r²SCAN + a Boltzmann size-effect model run on L12 TiIr3 (Pm-3m), single-crystalline, specularity parameter p = 0, average over crystal orientations (remark: not checked against measurements; its bulk resistivity comes from a calculation that missed its lab check) finished: resistivity at 295 K for a film thickness of 5 nm = 20.8 μΩ-cm, resistivity at 295 K for a film thickness of 10 nm = 16.8 μΩ-cm, resistivity at 295 K for a film thickness of 20 nm = 14.6 μΩ-cm, resistivity at 295 K for a film thickness of 50 nm = 13.4 μΩ-cm